First-principles data

| Compound | Case | Functional | Remark | Preferred charge state for a Fermi level at the valence band top of amorphous InGaZnO$_{4}$ [e] | q(E$_{F}$ = E$_{CBM}$), a-InGaZnO$_{4}$ [e] |
|---|---|---|---|---|---|
| In on Hf's site near the interface of amorphous HfO2 on amorphous InGaZnO4 | 5.7 Å into the amorphous HfO2 from interface 1, at a site bonded to 7 O | HSE06 | one site in one model; shallow levels aren't counted | 1 | -1 |